{"compound": "hexagonal GaCoZr", "space_group": "P-62m, hexagonal", "system": "(10-10) surface, terminated by a half-occupied layer of GaCoZr, with Ga beneath", "method": "r²SCAN", "local magnetic moment of the topmost Co atoms [μB]": 1.48}